{"formula": "ZrCp adsorbed on Si-terminated ZrSi2(021) (axes c < a < b)", "xc": "rev-vdW-DF2", "shortest Zr–Si bond length between adsorbate and surface [Å]": 2.65, "shortest adsorbate-surface Zr-Zr bond length [Å]": 3.14, "longest zirconium-carbon bond length in the adsorbate [Å]": 2.52, "length of the longest C-C bond within the adsorbed species [Å]": 1.43}